Task: estimate the DFT-HSE06 result for Mn2FeSn in F-43m (remark: doubtful: it includes the strain energy of another functional's geometry).
Answer: E_form 0.24 eV per atom